DFT-r2SCAN gives CaY₃Ag₂ (Pmc2₁) a mean Bader charge on calcium atoms of 1.28 e, a mean Bader charge on yttrium atoms of 1.29 e and a mean Bader charge on silver atoms of -2.58 e.

DFT-r2SCAN gives HfZrAl₂ (P4/mmm) a modulus of the zirconium nuclear quadrupole coupling e²Qq/h of 13.1 MHz, a highest-frequency Zr NQR line of 3.92 MHz, an electric field gradient V_zz at Al of -2.68 ×10²¹ V/m², an electric field gradient asymmetry η at the aluminum nucleus of 0.00, a modulus of the aluminum nuclear quadrupole coupling e²Qq/h of 9.52 MHz and a highest-frequency Al NQR line of 2.85 MHz.

DFT-HSE06 predicts that Ba3BiFe2O8 (P-3m1) has a maximum absolute local magnetic moment on Fe (atomic-sphere integration) of 3.59 μ_B and a maximum absolute local magnetic moment on O (atomic-sphere integration) of 0.22 μ_B.

DFT-r2SCAN gives W₃PdB₃ (Cmcm) an elastic stiffness C44 of 200 GPa, an elastic stiffness C55 of 213 GPa and an elastic stiffness C66 of 224 GPa.

DFT-r2SCAN gives CrRh₉Pt₂ (P4/mmm) an avg. spin mag. moment per Cr integration sphere of 2.56 μ_B.

r2SCAN+U shifted to the HSE06 gap predicts that VOF₂ (P1) has a principal refractive index at 589 nm (axis nearly normal to the ab plane) of 1.66, a refractive index for 589 nm light polarised at an angle of 44° to the b-axis of 1.81 and a refractive index at 589 nm in a direction 44° from the a axis of 2.14.

DFT-HSE06 gives Ta₂Si₂O₈(SO₄) (Cc) a computed band gap of 5.58 eV.

r2SCAN+rVV10 gives InAlCl₆ (C2) a hole DOS effective mass of 4.2 mₑ, a valence band effective density of states N_v at 300 K of 2.2e+20 cm^-3 and an energy spacing of the two uppermost valence bands of 0.04 eV.

r2SCAN+U gives Ca₂CrWO₆ (P1̄) a G-modulus of 76.6 GPa, a modulus of elasticity in tension of 202 GPa, a Poisson's coefficient ν of 0.32, a ρ of 5.98 g/cm^3, a bulk modulus of 182 GPa and a universal anisotropy index A^U of 1.2.

DFT-r2SCAN predicts that MnCuGa (P6̄2m) has a nearest-neighbour bond length d(Cu–Ga) of 2.49 Å and a nearest-neighbour bond length d(Mn–Cu) of 2.61 Å.

r2SCAN+rVV10 gives InPTe₄ (P4̄2c) a G-modulus of 6.0 GPa, a modulus of elasticity in tension of 15.9 GPa, a Poisson's coefficient ν of 0.33, a ρ of 4.90 g/cm^3, a bulk modulus of 15.2 GPa and a universal anisotropy index A^U of 8.0.

r2SCAN+rVV10 predicts that LiUI₆ (P3̄1m) has a hole eff. mass (ab plane) of 1.1 mₑ and a hole effective mass along the c axis of 1.6 mₑ.

r2SCAN+rVV10 predicts that CeNpAsO (P2₁) has a PDOS(E_F) of oxygen 2p orbitals per eV per atom of O of 0.042.

DFT-r2SCAN predicts that Li₂IrPdN (P4/mmm) has a nearest-neighbour bond length d(Ir–N) of 1.87 Å, a nearest-neighbour bond length d(Li–N) of 2.00 Å and a nearest-neighbour bond length d(Li–Pd) of 2.74 Å.

DFT-r2SCAN gives Ta₂V₃Mn (R3̄m) a Drude plasma energy ħΩ_p of 3.89 eV, a v_F,rms of 4.59 ×10⁵ m/s, an interconnect figure of merit ρλ of 15.7 ×10⁻¹⁶ Ω m², a lowest plasma frequency ω_p of 3.70 eV, a maximum Drude plasma frequency of 4.26 eV and a ρλ product along the best axis of 12.8 ×10⁻¹⁶ Ω m².

r2SCAN shifted to the HSE06 gap gives LaAu(CO₃)₂ (C2/c) a direct absorption edge (α = 1 μm⁻¹) of 5.46 eV, a computed absorption edge offset above E_g of 0.27 eV, a direct absorption edge (α = 10 μm⁻¹) of 5.63 eV, an optical absorption coefficient for vertical transitions at a wavelength of 589 nm of 0.00 per μm and an ideal solar cell efficiency for a 0.5 μm thick absorber with direct absorption only of 0.0 %.

r2SCAN+U gives Tl₂HgUBr₆ (P1) a ΔE_hull of 69 meV atom⁻¹ and a ρ of 5.28 g/cm^3.

DFT-r2SCAN gives Rh₂VGe (I4/mmm) a (ρλ)_max (worst transport axis) of 33.4 ×10⁻¹⁶ Ω m² and a spin polarization of the current of -14 %.

DFT-r2SCAN predicts that Nb₁₄VW (P4/mmm) has a V-projected spin moment magnitude from a calculation with spin-orbit coupling of 1.72 μ_B.

r2SCAN+rVV10 shifted to the HSE06 gap gives LaAg₃(CN)₆·3H₂O (P6₃/mcm) a direct absorption edge (α = 1 μm⁻¹) of 3.25 eV, a computed absorption edge offset above E_g of 0.01 eV, a direct absorption edge (α = 10 μm⁻¹) of 3.32 eV, an optical absorption coefficient for vertical transitions at a wavelength of 589 nm of 0.00 per μm and an ideal solar cell efficiency for a 0.5 μm thick absorber with direct absorption only of 2.6 %.

r2SCAN+rVV10 predicts that AgBiSn₂Se₄ (P2/m) has a volume-specific absorption cross-section σ_abs/V of a small sphere in H₂O (400–700 nm) of 12 μm²/μm³ and a volume-specific absorption cross-section σ_abs/V of a small sphere in H₂O (700–1350 nm) of 2.7 μm²/μm³.

r2SCAN+U+rVV10 predicts that Tl₂MnI₂Br₄ (C2/m) has a centroid of the occupied I 5p PDOS (E_F = 0) of -1.59 eV, a 4p orbital population per Br atom (occupied states) of 5.4 and a centroid of the occupied Br 4p PDOS (E_F = 0) of -2.34 eV.

DFT-r2SCAN gives BaSr₂CaIn₄ (R3̄m) a V/N of 33.5 Å³/atom.

DFT-r2SCAN predicts that Y₆Ag₅Al (Cmmm) has a nearest-neighbour bond length d(Y–Ag) of 3.07 Å and a nearest-neighbour bond length d(Y–Al) of 3.15 Å.